First-principles data

CdGd3O [R-3m, rhombohedral] was studied in DFT (r2SCAN), where its transverse elastic wave velocity in the polycrystal equals 2.300 km s⁻¹ and its Debye temperature (elastic) equals 268.8 K.
Within DFT (PBEsol), BaAu2AlSn [P4/nmm, tetragonal] (at 0.5 GPa) is found to have a calculated band gap of 0.00 eV.
Within DFT (r2SCAN), CuGaSnSe4 [Imma, orthorhombic] (on the lattice of CuAlSnSe4) is found to have an E_onset (α = 10 μm⁻¹) of 1.364 eV, a reflectance at 589 nm of 31.07 %, a real refractive index (589 nm) of 3.366, an imaginary refractive index (589 nm) of 0.686, a real refractive index (193 nm) of 1.797 and an imaginary refractive index (193 nm) of 2.316.
Li2CdGeSe2Te2 [Fmm2, orthorhombic] was studied in DFT (r2SCAN), where its average volume per atom equals 27.7 A^3/atom.
Within PET-OMat-S (machine-learned potential), RbFeF6 [R-3, rhombohedral] is found to have an average volume per atom of 16.6 A^3/atom.
RhCu5 [P-3m1] was studied in DFT (r2SCAN), where its near-Fermi-level density of states (DOS, window half-width ≈ 0.2 eV) equals 0.529 states/eV per atom.
Within rev-vdW-DF2, KLaO2 [P63/mmc, hexagonal] (on the lattice of KYO2) is found to have a calculated band gap of 3.34 eV.
WSSe [P-6m2, hexagonal] was studied in DFT-LDA, where its harmonic mean of the directional hole effective masses equals 0.749 m_e.